Si4O5N2/Si(001) interface, Si atom (bonded to 1 H at 1.50 Å and 3 Si at 2.36 to 2.43 Å; bonded to the added H; 0.8 Å into the Si from the interface) at an O vacancy with added H (charge +1; 0.1 Å into the Si from the interface) in a stack by HSE06 ΔSCF (remark: atoms' shifts narrowly missed their lab check; one small model of the interface; the frozen core made Si's shifts 12% too large in test molecules) -> silicon 2p core-electron binding energy relative to its average inside the Si with the defect absent 0.76 eV
SiO2 (nitrided) on SiC (4H polytype, polar planes), Si atom (bonded to 1 H at 1.48 Å and 3 C at 1.87 to 1.88 Å; bonded to the added H; 0.8 Å into the 4H-SiC from the interface at the Si face (0001) of 4H-SiC) at interstitial H (charge -1; 0.7 Å into the amorphous SiO2 from the interface at the Si face (0001) of 4H-SiC) in a stack by HSE06 ΔSCF (remark: atoms' shifts narrowly missed their lab check; one small model of the interface; the frozen core made Si's shifts 12% too large in test molecules) -> Si 2p binding energy minus its average over interior sites of the 4H-SiC without the defect -0.61 eV
wurtzite AlN (space group P63mc), Ga on Al's site next to Si on Al's site, charge +1, atom: Si with 4 N at 1.77 to 1.78 Å, part of the defect by HSE06 ΔSCF on r2SCAN geometries (remark: such values missed their lab check; the frozen core may make Si's shifts 10 to 20% too large) -> Si 2p core-level binding energy shift relative to substitutional Si on the Al site in charge state +1 -0.05 eV
α-quartz SiO2 (space group P3_221, #154), Ir_{i} center, charge +3, atom: Si with 4 O at 1.56 to 1.71 Å, 2.8 Å from the defect by r2SCAN ΔSCF (remark: such values missed their lab check; the frozen core may make Si's shifts 10 to 20% too large) -> Si 2p core-level binding energy shift from the defect-free crystal 3.36 eV, Si 2p initial-state CLS vs. defect-free bulk 3.52 eV, final-state relaxation contribution to the Si 2p BE shift from the perfect-lattice value -0.16 eV
hexagonal La2O3 (space group P-3m1), Hf on La's site next to Si on La's site, charge +2, atom: Si with 4 O at 1.63 to 1.68 Å, part of the defect by HSE06 ΔSCF on r2SCAN geometries (remark: such values missed their lab check; the frozen core may make Si's shifts 10 to 20% too large) -> Si 2p core-level binding energy shift relative to substitutional Si on the La site in charge state +1 0.05 eV
SiO2 on Si3N4, Si atom (bonded to 2 O at 1.65 to 1.66 Å and 2 N at 1.70 to 1.71 Å; 1.6 Å from the defect's centre; 1.3 Å into the amorphous Si3N4 from the interface) at an O vacancy (charge +2; 0.2 Å into the amorphous SiO2 from the interface) in a stack by r2SCAN ΔSCF on HSE06 geometries (remark: atoms' shifts narrowly missed their lab check; one small model of the interface; the defect has rebonded away from its first site; the frozen core made Si's shifts 12% too large in test molecules; not converged with the cell's size) -> Si 2p CLS vs. the same atom with the defect absent 1.77 eV
HfO2/SiO2 dielectric stack on the (001) surface of Si0.75Ge0.25 constrained in plane to the Si lattice constant, Si atom (bonded to 3 Si at 2.37 to 2.38 Å; 2.1 Å from the defect's centre; 7.4 Å into the Si0.75Ge0.25 from the Si0.75Ge0.25/SiO2 interface at the channel's lower face) at a Si vacancy (charge -2; 7.3 Å into the Si0.75Ge0.25 from the Si0.75Ge0.25/SiO2 interface at the channel's upper face) in a stack by HSE06 ΔSCF (remark: atoms' shifts narrowly missed their lab check; one small model of the interface; the alloy is an ordered stand-in; an unsure alignment; the frozen core made Si's shifts 12% too large in test molecules; not converged with the cell's size) -> Si 2p CLS vs. the same atom with the defect absent -1.36 eV
coherently strained Si0.5Ge0.5 on (001) silicon, Si atom (bonded to 3 Si at 2.35 to 2.63 Å and 1 Ge at 2.40 Å; 2.1 Å from the defect's centre; 2.1 Å into the Si0.5Ge0.5 from the interface) at a Ge vacancy (charge -2; 3.5 Å into the Si0.5Ge0.5 from the interface) in a stack by r2SCAN ΔSCF on HSE06 geometries (remark: atoms' shifts narrowly missed their lab check; one small model of the interface; the frozen core made Si's shifts 12% too large in test molecules) -> Si 2p CLS vs. the same atom with the defect absent -0.73 eV
SiO2 on Si0.5Ge0.5(001) strained to Si, Si atom (bonded to 1 O at 1.67 Å, 1 Si at 2.38 Å and 1 Ge at 2.43 Å; 1.4 Å from the defect's centre; 0.6 Å into the Si0.5Ge0.5 from the interface) at an O vacancy (charge 0; 0.2 Å into the Si0.5Ge0.5 from the interface) in a stack by HSE06 ΔSCF (remark: atoms' shifts narrowly missed their lab check; one small model of the interface; the alloy is an ordered stand-in; the frozen core made Si's shifts 12% too large in test molecules) -> shift in the silicon 2p core-electron binding energy from its mean inside the pristine Si0.5Ge0.5 1.35 eV
SiO2/Si(110) interface, Si atom (bonded to 4 Si at 2.37 to 2.54 Å; 1.4 Å from the defect's centre; 0.3 Å into the Si from the interface) at an O vacancy (charge 0; 0.9 Å into the amorphous SiO2 from the interface) in a stack by r2SCAN ΔSCF on HSE06 geometries (remark: atoms' shifts narrowly missed their lab check; one small model of the interface; the frozen core made Si's shifts 12% too large in test molecules) -> silicon 2p core-electron binding energy relative to its average inside the Si with the defect absent 0.36 eV
amorphous SiO2 with an orthorhombic Hf0.5Zr0.5O2(100) overlayer, Si atom (bonded to 2 O at 1.65 to 1.74 Å, 1 Hf at 2.60 Å and 1 Zr at 2.76 Å; 1.0 Å from the defect's centre; 0.1 Å into the amorphous SiO2 from the interface) at an O vacancy (charge -2; 0.4 Å into the orthorhombic Hf0.5Zr0.5O2 from the interface) in a stack by r2SCAN ΔSCF on HSE06 geometries (remark: atoms' shifts narrowly missed their lab check; one small model of the interface; the alloy is an ordered stand-in; the frozen core made Si's shifts 12% too large in test molecules) -> Si 2p CLS vs. the same atom with the defect absent -4.13 eV
4H-SiC, nearest-neighbor Be_{Si}–Cl_{C} pair, 4H polytype, charge -1, on the Si site with 4 C at 1.88 to 1.89 Å and the C site with 4 Si at 1.88 to 1.90 Å, atom: Si with 3 C at 1.85 Å and 3 Si at 2.47 to 2.49 Å, 2.6 Å from the defect by r2SCAN ΔSCF (remark: such values missed their lab check; the frozen core may make Si's shifts 10 to 20% too large) -> Si 2p core-level shift relative to the same site in the perfect crystal -1.46 eV, Si 2p core-level shift with respect to the site-averaged pristine bulk value -1.48 eV, initial-state component of the silicon 2p XPS chemical shift, referenced to the same crystallographic site in the defect-free host -1.00 eV, final-state contribution to the Si 2p core-level shift relative to the same site in the perfect crystal -0.46 eV
HfO2/SiO2 on Si(001), Si atom (bonded to 2 O at 1.63 to 1.64 Å and 2 Si at 2.37 to 2.44 Å; 4.6 Å from the defect's centre; 0.2 Å into the Si from the Si/SiO2 interface at the channel's upper face) at interstitial H (charge +1; 0.9 Å into the Si from the Si/SiO2 interface at the channel's upper face) in a stack by HSE06 ΔSCF (remark: atoms' shifts narrowly missed their lab check; one small model of the interface; the frozen core made Si's shifts 12% too large in test molecules) -> Si 2p CLS vs. the same atom with the defect absent 0.28 eV